Simulation summary

| formula | symmetry | case | theory | remark | result |
|---|---|---|---|---|---|
| TiBr2 | P-3m1 | - | optB88-vdW//rev-vdW-DF2 | not checked against measurements; has imaginary modes; open d shells are described poorly without a U | ΔH_f (from solid Ti and Br₂ gas) -1.35 eV/atom |
| non-crystalline InGaZnO4 | - | O atom (neighbours Zn at 1.97 Å (which has 5 O), Zn at 2.00 Å (4 O), Zn at 2.05 Å (4 O), In at 2.07 Å (5 O); 2.44 Å from the defect) at interstitial H (charge -1; as H on metal; nearest metals Zn at 1.6 Å, Zn at 1.8 Å, In at 2.7 Å, In at 2.7 Å and Zn at 3.2 Å) | HSE06 on r2SCAN geometries | such values missed their lab check; a learned potential made the glass; usually not the lowest form at this charge; includes a lasting rearrangement of the glass | ¹⁷O quadrupolar coupling constant C_Q -2.74 MHz; asymmetry parameter of the nuclear quadrupole interaction 0.64 |